Calculated properties

HSE06 predicts that an Al–Al defect pair (Al_Y–Al_Y) in cubic O₃Y₂ in Ia-3, #206 (charge -1, spin 1/2, on the Y site with 6 O at a mean 2.28 Å and the Y site with 6 O at a mean 2.28 Å, about C1 symmetry, nucleus: Al with 4 O at 1.82 to 1.86 Å, part of the defect, 3.26 Å from the atom with the most spin) has a quadrupole coupling constant C_Q(²⁷Al) of 14.0 MHz, a η_Q of 0.75, a net spin within the atom's Voronoi cell of 0.007 electrons, a l = 0 projected spin population in the atom's PAW sphere of 0.003 electrons and a p-projected spin magnetization within the atom's PAW sphere of 0.001 electrons.
HSE06 gives a vacancy–H defect pair (V_Hf–Hᵢ) in monoclinic HfO₂ in P2₁/c, #14 (net spin 0 μB at charge -1 and 1 μB at charge -2, in a metastable form at charge -2) (remark: one charge is never the lowest (negative U); the carrier changes its orbital on the way; one vibration describes it poorly; the host also self-traps holes; such barriers missed their lab check, and real ones can be far lower) a hole capture barrier E_b (classical, CCD, initial charge state q = -2) of 0.56 eV.
r²SCAN gives vacancy-mediated migration of Ga in NNb₂ in P-31m, #162 (on Nb's site, paired with a vacancy of Nb) (remark: not checked against measurements; activation energies built on it missed their lab check) a migration barrier within the (001) plane of 3.20 eV, an upper limit on the migration energy for diffusion in all three dimensions of 3.64 eV and a highest saddle-point energy for solute jumps, relative to the most stable solute–vacancy pair of 0.54 eV.
optB88-vdW//rev-vdW-DF2 predicts that H₂* + I* → HI* + H* on Al/Sc-terminated Al₃Sc(111) with an I precoverage of 6.0 per nm² (1.16 nm² cell) (remark: not checked against measurements) has a ΔE_r (each adsorbed species calculated separately) of 0.59 eV.